Simulation summary

Compound	Space group	Theory	Direct absorption edge (α = 1 μm⁻¹) [eV]	Theoretical absorption onset energy minus bandgap [eV]	Direct absorption edge (α = 10 μm⁻¹) [eV]	Coefficient of direct absorption for 589 nm light [per μm]	Ideal PCE at 0.5 μm absorber thickness (direct transitions only) [%]
C14H17N5O	P-1	r²SCAN+rVV10 shifted to the HSE06 gap	3.16	0.03	3.29	0.00	3.1
triclinic C2H8N4O4Se	P-1	r²SCAN+rVV10 shifted to the HSE06 gap	5.96	0.18	6.42	0.00	0.0